KGdHfO4 in Cmcm was studied in r²SCAN, where its average volume per atom equals 14.7 Å3/atom. The (001) facet of scandium hafnium nitride (ScHfN<sub>2</sub>) in P4/nmm, #129 (slab: large) was studied in RPBE, where its RPBE adsorption energy of CO equals -0.52 eV. Within r²SCAN, Ti2W in I4/mmm is found to have a formation energy from the elements of 0.06 eV/atom. Within r2SCAN+rVV10, Gd<sub>3</sub>Si<sub>6</sub>N<sub>11</sub> in P4bm, #100 (remark: the magnetic order is undecided) is found to have a maximum local moment m<sub>max</sub> of 6.92 μ_B, a magnetisation μ<sub>0M</sub> of 0.34 T and an energy of the lowest non-ferromagnetic order relative to the ferromagnetic state of -1 meV per magnetic atom. Within r²SCAN, scandium zirconium oxide (Sc<sub>2</sub>ZrO) in Cmmm, #65 is found to have a bulk modulus of 101 GPa. Fe<sub>2</sub>Co<sub>2</sub>GaBi intermetallic in P-6, #174 was studied in r²SCAN, where its area-averaged γ of the equilibrium crystal shape (ECS) equals 1.10 J/m², its percentage of total facet area from the dominant form in the equilibrium morphology equals 49 %, its particle flatness (Wulff model) equals 1, its elongation of the equilibrium crystal shape equals 1.49, its ECS sphericity equals 0.93 and its formation energy E<sub>f</sub> of 5 nm NPs equals 0.222 eV/atom. Within r²SCAN, potassium barium magnesium hydride (K<sub>2</sub>Ba<sub>3</sub>Mg<sub>2</sub>H<sub>12</sub>) in R-3m, #166 is found to have a ρ<sub>calc</sub> of 2.96 g/cm3, an E<sub>compound</sub> − E<sub>competing</sub> phases of 75 meV/atom and an E<sub>coh</sub> of 2.49 eV/atom. Within r²SCAN, titanium rhenium nitride (TiRe<sub>5</sub>N<sub>3</sub>) in P6<sub>3</sub>mc, #186 is found to have a bulk modulus of 388 GPa.